{"formula": "Sc4GeTe4", "sg": "C2/m, no. 12", "case": "(110) face, 3.8 Å film", "xc": "HSE06", "remark": "doubtful: it includes the strain energy of another functional's geometry", "surface energy σ [J m-2]": 0.68}